Simulation summary

- Ni1 V1, (110) film, ≈9-Å-thick layer, film plane {100} in the underlying cubic frame, outermost Ni exchanged for Co: HSE06 work function 4.4 eV
- TaNi5 (C2/m), (100) surface, 15.2 Å film: HSE06 (remark: doubtful: it includes the strain energy of another functional's geometry) surface energy 2.4 J/m²
- Ta2Nb2CN3 (P-3m1), (11-20) surface, 4.6 Å film: PBEsol surface energy 2.8 J/m²
- Bi1 F6 Fr2 (P-3m1), (10-10) surface plane, 11.4 Å thick: PET-MAD-S 1.6 (machine-learned potential) surface energy 0.6 J/m²
- WMoSi4C6 (P3m1), neutral C vacancy (site 5 of 6), 48-atom cell, from the pure elements: HSE06 (remark: doubtful: it includes the strain energy of another functional's geometry) formation energy 1.7 eV
- As1 In1 Te1 Zn1 (R3m): HSE06 volume 29 Å³ per atom
- Ge2 Hf1 Zr1 (R-3m), neutral antisite hafnium on the zirconium sublattice, periodic cell with 28 atoms: r2SCAN mean outward shift of the defect site's first shell of neighbours -0.014 Å, largest shift of a host atom 0.015 Å
- Ti4C3Bi (R-3m): N12 (remark: doubtful: the average over energy may be far from the value at the Fermi level itself, and can even change the other way) density of states within about 0.4 eV of the Fermi level 0.567 states/eV per atom
- Cd1 Mg3 Te4 (Pm-3m): PBEsol+SOC bulk modulus 51 GPa
- laurionite-type SrHOI, (010) surface plane, 10.5 Å thick: HSE06 ionization energy 5.9 eV
- K2UF6 (P-62m): PBEsol largest spin moment on one atom 1.671 μB
- Co2 Ni3 (I4/mmm), (110) surface plane, 6.9 Å thick: WC magnetic moment 1.1 μB per atom
- Cr1 P1, (100) film, thickness ~9 Å, V replacing the outermost Cr atoms: HSE06 magnetic moment 0.6 μB per atom
- As2 Bi1 La4 Te1 (P2/m), neutral vacancy on the bismuth sublattice, relative to the pure elements, supercell of 32 atoms: r2SCAN+D3(BJ)-ATM formation energy 3.3 eV
- Ir1 Pt1 Rh2 (R-3m), (11-20) surface plane, 6.8 Å thick: r2SCAN+SOC density of states within about 0.2 eV of the Fermi level 1.406 states/eV per atom
- BaFeSi3, (100) film, about 8 Å thick (on the ordered crystal's own axes), with Cu for the outermost Fe: PBEsol computed band gap 0.0 eV
- Cu1 Sb1 Se1 (Pnma): PBEsol (remark: without LO-TO splitting) highest zone-center phonon 216 cm⁻¹
- Heusler MnFe₂Al, molybdenum on the manganese site, 1-in-8 replacement: PBEsol (remark: not the ground state) substitution energy -0.3 eV
- SrAu2ZnGa (I-4m2), (100) surface, 8.6 Å film: HSE06 work function 3.5 eV
- Ba1 Ga2 Ir1 Pt1 (P4/nmm), neutral antisite gallium on the iridium sublattice, relative to the pure elements, supercell of 30 atoms: LDA (remark: doubtful: it includes the strain energy of another functional's geometry) formation energy 0.2 eV
- Ag2 Al1 (C2/c), (001) surface plane, 9.2 Å thick: HSE06 work function 4.5 eV
- Pb4CdTe3S2 (Imm2): r2SCAN (remark: doubtful) hole mass (harmonic mean over directions) 0.252 m_e
- Au1 Cu2 S4 Si1 (I-42m), neutral vacancy on the gold sublattice, periodic cell with 32 atoms: MGGAC (remark: doubtful: the average over energy may be far from the value at the Fermi level itself, and can even change the other way) density of states within about 0.4 eV of the Fermi level 0.605 states/eV per atom
- Te6 Zr5 (P-3m1), lanthanum on the zirconium site (site 1 of 4), 1-in-15 replacement: SOGGA11 density of states within about 0.4 eV of the Fermi level 0.664 states/eV per atom
- tavorite-type HFeSO5 (C2/c): LDA (remark: not the ground state; doubtful: the moment doesn't fit the electron count, so bands are partly filled on this k-mesh) largest spin moment on one atom 3.602 μB; vs experimental value: HFeSO5 (Pnma): ordered moment 4.55 μB (for Fe, 4.2 K, neutron powder diffraction)
- alpha-UO3 (P-3m1), (10-10) surface, 16.3 Å film: HSE06 ionization energy 8.3 eV
- Zr3TiCo4Ni4Zn4 (I-42m): PBEsol computed band gap 0.0 eV
- Hf2Ti3CN4 (I4mm), (110) surface, 6.5 Å film: rMS-RPBEl work function 2.4 eV
- Zn2PBr (P-4m2): HSE06 computed widest gap near the Fermi level 2.458 eV, computed gap between filled and empty levels 2.458 eV
- Fe1 Mn2 Ni4 Pt1 (Amm2): PBEsol formation energy 0.0 eV per atom
- C1 Fe2 La2 Si2 (C2/m): r2SCAN bulk modulus 100 GPa
- Ge2 O3, sulfur on the oxygen site in a sheet, 1-in-18 replacement: rMS-RPBEl (remark: doubtful) ionization energy 5.9 eV